Calculated properties

bare Cu(111), reaction imidazole → C3H3N2* + H* (by C-H scission), 0.88 nm² cell
functional: r2SCAN+rVV10
dTS(C–H) of the bond cleaved in the reaction: 1.51 angstrom
lower limit of the transition-state imaginary frequency: 1086 cm⁻¹
ΔE_ZPE of the transition state with respect to the isolated reactants: -0.17 eV